DFT results

Ti2TaCu6 (#191) by DFT-r2SCAN -> elastic constant (C11) 303 GPa, elastic constant (C12) 114 GPa, elastic constant (C13) 89.4 GPa, elastic constant (C33) 292 GPa, elastic constant (C44) 49.4 GPa
Ca3Ni2Si4 (#12) by DFT-r2SCAN -> elastic constant (C44) 52.7 GPa, elastic constant (C55) 63.4 GPa, elastic constant (C66) 48.6 GPa, elastic constant (C15) -11.2 GPa, elastic constant (C25) -20.0 GPa, elastic constant (C35) -27.1 GPa
Ca2ZnCrN4 (#31) by DFT-r2SCAN (remark: elastically unstable) -> elastic constant (C44) 44.0 GPa, elastic constant (C55) 66.7 GPa, elastic constant (C66) -41.9 GPa
HfTi2Al5 (I4/mmm) by DFT-r2SCAN -> elastic constant (C11) 203 GPa, elastic constant (C12) 83.3 GPa, elastic constant (C13) 68.1 GPa, elastic constant (C33) 215 GPa, elastic constant (C44) 107 GPa, elastic constant (C66) 92.8 GPa
Zr4Si3Sb5 (#115) by DFT-r2SCAN -> elastic constant (C11) 192 GPa, elastic constant (C12) 62.5 GPa, elastic constant (C13) 57.4 GPa, elastic constant (C33) 216 GPa, elastic constant (C44) 74.1 GPa, elastic constant (C66) 104 GPa
BSe2 (P21/c) by r²SCAN+rVV10 -> elastic constant (C11) 25.9 GPa, elastic constant (C12) 10.4 GPa, elastic constant (C13) 6.6 GPa, elastic constant (C22) 91.6 GPa, elastic constant (C23) 2.8 GPa, elastic constant (C33) 19.4 GPa
NiAs-type IrSb by DFT-r2SCAN -> elastic constant (C11) 248 GPa, elastic constant (C12) 156 GPa, elastic constant (C13) 113 GPa, elastic constant (C33) 352 GPa, elastic constant (C44) 76.0 GPa
LaAu4Sn12 (Im-3) by DFT-r2SCAN -> elastic constant (C11) 118 GPa, elastic constant (C12) 50.0 GPa, elastic constant (C44) 24.7 GPa
Mg2ZnGa2 (#38) by DFT-r2SCAN -> elastic constant (C11) 74.3 GPa, elastic constant (C12) 28.5 GPa, elastic constant (C13) 46.6 GPa, elastic constant (C22) 133 GPa, elastic constant (C23) 40.8 GPa, elastic constant (C33) 104 GPa
Sc5Mg (Cm) by DFT-r2SCAN -> elastic constant (C11) 91.0 GPa, elastic constant (C12) 30.9 GPa, elastic constant (C13) 33.8 GPa, elastic constant (C22) 91.3 GPa, elastic constant (C23) 40.6 GPa, elastic constant (C33) 84.9 GPa
Co3OF5 (P-1) by r²SCAN+U -> elastic constant (C11) 174 GPa, elastic constant (C12) 108 GPa, elastic constant (C13) 93.9 GPa, elastic constant (C22) 193 GPa, elastic constant (C23) 87.1 GPa, elastic constant (C33) 191 GPa
CsSmGeS4 (#19) by r²SCAN+rVV10 -> elastic constant (C11) 51.8 GPa, elastic constant (C12) 14.8 GPa, elastic constant (C13) 10.3 GPa, elastic constant (C22) 67.0 GPa, elastic constant (C23) 10.7 GPa, elastic constant (C33) 47.1 GPa
MgGa2S4 (#15) by DFT-r2SCAN -> elastic constant (C11) 63.6 GPa, elastic constant (C12) 26.0 GPa, elastic constant (C13) 17.9 GPa, elastic constant (C22) 105 GPa, elastic constant (C23) 34.9 GPa, elastic constant (C33) 116 GPa
KSrVO4 (#62) by DFT-r2SCAN (remark: elastically unstable) -> elastic constant (C44) -23.2 GPa, elastic constant (C55) 34.4 GPa, elastic constant (C66) 29.8 GPa
Sc7GaS5 (#63) by DFT-r2SCAN -> elastic constant (C11) 159 GPa, elastic constant (C12) 78.0 GPa, elastic constant (C13) 54.0 GPa, elastic constant (C22) 147 GPa, elastic constant (C23) 67.5 GPa, elastic constant (C33) 173 GPa
La5CSe4 (#79) by r²SCAN+rVV10 -> elastic constant (C11) 158 GPa, elastic constant (C12) 45.5 GPa, elastic constant (C13) 26.1 GPa, elastic constant (C33) 165 GPa, elastic constant (C44) 27.1 GPa, elastic constant (C66) 43.7 GPa
Y6GeC2Se3 (#12) by DFT-r2SCAN -> elastic constant (C46) -5.1 GPa
LaMnInS3 (#62) by DFT-r2SCAN -> elastic constant (C44) 18.8 GPa, elastic constant (C55) 24.0 GPa, elastic constant (C66) 28.9 GPa
CuGa2SeS3 (#1) by DFT-r2SCAN -> elastic constant (C44) 27.4 GPa, elastic constant (C55) 24.5 GPa, elastic constant (C66) 30.9 GPa, elastic constant (C14) -1.6 GPa, elastic constant (C15) -2.0 GPa, elastic constant (C16) 3.9 GPa
quadruple perovskite PrCu3Mn4O12 (Im-3) by r²SCAN+U -> elastic constant (C11) 347 GPa, elastic constant (C12) 147 GPa, elastic constant (C44) 113 GPa
Ca3AgIn12 (#123) by DFT-r2SCAN -> elastic constant (C11) 66.5 GPa, elastic constant (C12) 32.9 GPa, elastic constant (C13) 31.3 GPa, elastic constant (C33) 65.5 GPa, elastic constant (C44) 17.2 GPa, elastic constant (C66) 22.3 GPa
Na2Cu2ZrS4 (C2/m) by DFT-r2SCAN -> elastic constant (C11) 128 GPa, elastic constant (C12) 22.8 GPa, elastic constant (C13) 25.6 GPa, elastic constant (C22) 137 GPa, elastic constant (C23) 23.3 GPa, elastic constant (C33) 85.9 GPa
Na2ZnSiO4 (#7) by DFT-r2SCAN -> elastic constant (C46) 0.7 GPa
La4Al2O9 (#14) by DFT-r2SCAN -> elastic constant (C11) 206 GPa, elastic constant (C12) 92.1 GPa, elastic constant (C13) 78.0 GPa, elastic constant (C22) 203 GPa, elastic constant (C23) 82.7 GPa, elastic constant (C33) 161 GPa
C16H26Cu2N4O12 (#2) by r²SCAN+rVV10 -> elastic constant (C45) 4.0 GPa, elastic constant (C46) -2.0 GPa, elastic constant (C56) 6.9 GPa
SrPd4Pt2 (I4/mmm) by DFT-r2SCAN -> elastic constant (C11) 197 GPa, elastic constant (C12) 146 GPa, elastic constant (C13) 97.7 GPa, elastic constant (C33) 289 GPa, elastic constant (C44) 44.5 GPa, elastic constant (C66) 55.8 GPa
La3CuAg (#63) by DFT-r2SCAN -> elastic constant (C11) 65.8 GPa, elastic constant (C12) 28.6 GPa, elastic constant (C13) 32.3 GPa, elastic constant (C22) 56.8 GPa, elastic constant (C23) 29.2 GPa, elastic constant (C33) 68.4 GPa
Rb4B9S9 (#2) by DFT-r2SCAN -> elastic constant (C45) -2.0 GPa, elastic constant (C46) 0.7 GPa, elastic constant (C56) -0.7 GPa
Ba2LaIr3O12 (#166) by DFT-r2SCAN -> elastic constant (C11) 208 GPa, elastic constant (C12) 98.1 GPa, elastic constant (C13) 60.9 GPa, elastic constant (C33) 179 GPa, elastic constant (C44) 39.3 GPa, elastic constant (C14) 2.0 GPa
Y2FeSn4 (#38) by DFT-r2SCAN -> elastic constant (C44) 25.1 GPa, elastic constant (C55) 18.7 GPa, elastic constant (C66) 34.9 GPa
BaCuSi3 (#107) by DFT-r2SCAN -> elastic constant (C11) 138 GPa, elastic constant (C12) 51.5 GPa, elastic constant (C13) 43.1 GPa, elastic constant (C33) 100 GPa, elastic constant (C44) 71.8 GPa, elastic constant (C66) 50.3 GPa
Sr6HoSc(BO3)6 (#148) by DFT-r2SCAN -> elastic constant (C11) 130 GPa, elastic constant (C12) 45.3 GPa, elastic constant (C13) 49.2 GPa, elastic constant (C33) 180 GPa, elastic constant (C44) 48.4 GPa, elastic constant (C14) -3.0 GPa